Computed values

With r²SCAN, we obtain for Ni₇ZnP₂ (space group I4/mmm, no. 139) an absorption of a small sphere in water (400 to 700 nm) of 18 μm²/μm³ and an absorption of a small sphere in water (700 to 1350 nm) of 4.6 μm²/μm³.
With r²SCAN, we obtain for Pt₇SnSb₂ (space group I4/mmm, no. 139) an absorption of a small sphere in water (400 to 700 nm) of 15 μm²/μm³ and an absorption of a small sphere in water (700 to 1350 nm) of 3.2 μm²/μm³.
With r²SCAN, we obtain for Ca2LaAu2 (space group Pmmn) an absorption of a small sphere in water (400 to 700 nm) of 46 μm²/μm³ and an absorption of a small sphere in water (700 to 1350 nm) of 6.5 μm²/μm³.
With r²SCAN, we obtain for TmRu₂Ge₂ (space group I4/mmm, no. 139) an absorption of a small sphere in water (400 to 700 nm) of 16 μm²/μm³ and an absorption of a small sphere in water (700 to 1350 nm) of 8.1 μm²/μm³.
With r²SCAN, we obtain for Mn₄Co₂GeSi (space group P-4m2, no. 115) an absorption of a small sphere in water (400 to 700 nm) of 10 μm²/μm³ and an absorption of a small sphere in water (700 to 1350 nm) of 3.2 μm²/μm³.
Calculations on Sr₂Pd₄AlGe₃ (space group P-4m2, no. 115) with r²SCAN yield an absorption of a small sphere in water (400 to 700 nm) of 36 μm²/μm³ and an absorption of a small sphere in water (700 to 1350 nm) of 5.3 μm²/μm³.
With r²SCAN, we obtain for Sr₂Cu₄Ga₃Sn (space group P-4m2, no. 115) an absorption of a small sphere in water (400 to 700 nm) of 28 μm²/μm³ and an absorption of a small sphere in water (700 to 1350 nm) of 4.2 μm²/μm³.
Calculations on SrYAl₄ (space group F-43m, no. 216) with r²SCAN yield an absorption of a small sphere in water (400 to 700 nm) of 14 μm²/μm³ and an absorption of a small sphere in water (700 to 1350 nm) of 5.9 μm²/μm³.
With r²SCAN, we obtain for Ni2CuZn9 (space group P-1) an absorption of a small sphere in water (400 to 700 nm) of 13 μm²/μm³ and an absorption of a small sphere in water (700 to 1350 nm) of 5.1 μm²/μm³.
Calculations on MnPd₂Cu (space group Fm-3m, no. 225) with r²SCAN yield an absorption of a small sphere in water (400 to 700 nm) of 18 μm²/μm³ and an absorption of a small sphere in water (700 to 1350 nm) of 4.8 μm²/μm³.
Calculations on V₂WMn (space group F-43m, no. 216) with r²SCAN yield an absorption of a small sphere in water (400 to 700 nm) of 9.5 μm²/μm³ and an absorption of a small sphere in water (700 to 1350 nm) of 3.5 μm²/μm³.
Calculations on TaCuSi2 (space group P4/nmm) with r²SCAN yield an absorption of a small sphere in water (400 to 700 nm) of 8.9 μm²/μm³ and an absorption of a small sphere in water (700 to 1350 nm) of 3.1 μm²/μm³.